DFT results

1. Sr₄AuBi₂Sb₂ (C2/m, #12), 197Au Mössbauer spectrum: r2SCAN+rVV10 Mössbauer quadrupole splitting of gold -6.34 mm/s, principal EFG component V_zz at the Au site -59.5 ×10²¹ V/m², EFG asymmetry parameter η at the Au site 0.18
2. Ca₅Si₂Bi₂ (Cmce, #64): r2SCAN+rVV10 energy above the convex hull 104 meV per atom, cohesive energy 3.63 eV/atom, density of states at the Fermi energy 0.48 per eV per atom, Sommerfeld constant without mass enhancement 10.08 mJ/(mol K²), crystal density 4.32 g/cc, E_form (SOC) -0.762 eV/atom
3. SrCaAuSi₃ (Fmmm, #69), 197Au Mössbauer spectrum: r²SCAN Mössbauer quadrupole splitting of gold 4.19 mm/s, principal EFG component V_zz at the Au site 39.5 ×10²¹ V/m², EFG asymmetry parameter η at the Au site 0.04
4. Mn₄GeSe₈ (R3̄m, #166): r2SCAN+SOC Ge orbital moment for magnetization along the a axis -0.004 Bohr magnetons